First-principles data

crystal & space group & case & theory & volume per atom [Å3/atom] \\
\hline
TaGe & F$\bar{4}$3m, No. 216 & - & RPBE & 25.7 \\
ordered Al$_{0.75}$Ga$_{0.25}$N & Pm$\bar{3}$m, No. 221 & +1.5% biaxial strain in the (001) plane & DFT (PBEsol) & 8.7 \\
CdZn3S2Te2 & Amm2 & Ima2 order & DFT (PBEsol) & 24.7 \\
ordered Sc$_{0.4}$In$_{0.2}$Al$_{0.4}$N & C2/m, No. 12 & - & DFT (PBEsol) & 10.3 \\
Ca$_3$Zr$_3$Sn$_2$C$_2$ & P$\bar{4}$m2, No. 115 & +1% biaxial strain in the (100) plane & SevenNet-0 (machine-learned potential) & 21.3 \\
Ag$_3$Au$_2$InSn$_2$ & Pm, No. 6 & -2.4% uniaxial strain along [001] & DFT (PBEsol) & 19.9 \\
Cu$_6$Al$_5$ & C2/c, No. 15 & +2% biaxial strain in the (001) plane & PET-OMAD-S (machine-learned potential) & 14.4 \\
NbAsO5 & P4/nmm & -2% uniaxial strain along [110] & DFT (PBE) & 13.5 \\
LaBiAl2O6 & P4/mmm & - & SevenNet-l3i5 (machine-learned potential) & 11.0 \\
Si2GeO6 & C222 & -1.6% biaxial strain in the (001) plane & SevenNet-0 (machine-learned potential) & 14.7 \\
ordered Mg$_{0.2}$Zn$_{0.8}$O & I$\bar{4}$m2, No. 119 & at 7.5 GPa & DFT (PBEsol) & 11.3 \\
TiNiGe$_2$Si$_2$ & C2, No. 5 & at 20 GPa & DFT (PBEsol) & 12.5 \\